First-principles data

When an I atom (bonded to 3 Ru of the surface) of reacted EtI (split into C2H5 (on Ru) and I (on Ru)) on adsorbate-free Ru (0001) facet (surface concentration Γ = 0.99 nm⁻²) is calculated with r²SCAN+rVV10 (remark: other products may be lower), the shortest I(adsorbate)–Ru(surface) bond length is 2.71 Å, the longest I–Ru bond length to the surface is 2.74 Å and the vertical distance above the highest heavy atom of the adsorbate-free surface is 2.2 Å.